Task: estimate the optB88-vdW//rev-vdW-DF2 result for the BHOH* fragmentation step giving BH* + OH* on an Mo(111) slab (remark: the same calculation in rev-vdW-DF2 missed its lab check).
Answer: activation barrier from the adsorbed reactant 0.48 eV